Calculations on BaPtSeO6 (P312) (on the lattice of BaPtTeO6) with r²SCAN+D3(BJ) yield a lowest optical phonon frequency at Γ (imaginary shown as negative) of 82.11 cm⁻¹, a one-third of the trace of the high-frequency dielectric tensor of 4.442, a mean long-wavelength refractive index of 2.108 and a signed birefringence (nε − nω) of -0.476.

With DFT (r2SCAN), we obtain for Be₂CdZn₂S₅ (No. 160) (at p = 16 GPa) (remark: without LO-TO splitting) a highest phonon wavenumber at q = 0 (without LO–TO splitting) of 719 cm⁻¹.

Calculations on MgSbTe2Br (C2/m) with hybrid DFT (HSE06) yield a calculated min. direct gap of 1.932 eV.

Calculations on Li6PO5I (F-43m) with DD-r²SCANH yield a calculated band gap of 8.73 eV.

With DFT (PBEsol), we obtain for SrRuIrAs₂ (No. 119) an elastic stiffness constant C33 of 96.31 GPa, an elastic stiffness constant C44 of 18.80 GPa, an intraband plasma frequency ωp (isotropic average) of 3.450 eV, a bare in-plane plasma frequency ωp,ab of 3.624 eV, a Drude ħω_p (c-axis component) of 3.073 eV and a directionally averaged resistivity–mean free path product of 20.71 10⁻¹⁶ Ω m².

Calculations on Mg3SiO (Pm-3m) with WC (remark: without LO-TO splitting) yield a highest phonon wavenumber at q = 0 (without LO–TO splitting) of 431 cm⁻¹.

Calculations on CdZn₄Se₅ (No. 160) with hybrid DFT (HSE06) yield an a-axis lattice constant of 4.086 angstrom, a c of 50.35 angstrom, a ρ_calc of 5.261 g/cm^3, an average nearest-neighbor distance of 2.482 angstrom, a minimum first-shell distance around Cd of 2.598 angstrom and a longest center-to-vertex distance in the Cd coordination polyhedron of 2.645 angstrom.

With SCAN+rVV10, we obtain for PS₂ (No. 12) a calculated min. direct gap of 1.271 eV.

With DFT (r2SCAN), we obtain for Hf3SnS8 (P2) a ρ_calc of 5.707 g/cm^3, an average nearest-neighbor distance of 2.515 angstrom, an a-axis lattice constant of 5.763 angstrom, a lattice parameter b of 7.216 angstrom, a c of 6.372 angstrom and a lattice angle β of the conventional cell of 90.45 °.

With DFT (PBEsol), we obtain for Pt5InP (P4/mmm) (on the lattice of Pt5AlP) an electrical resistivity at 300 K of 13.2 micro-ohm cm.

With DFT (PBEsol), we obtain for CdMnCr₄Se₈ (No. 216) (in the unit cell of MgMnCr₄Se₈) a lowest optical phonon frequency at Γ (imaginary shown as negative) of 80.40 cm⁻¹.

With rSCAN, we obtain for YV₂Ge₂ (No. 139) an atomic volume of 17.3 Å³ per atom.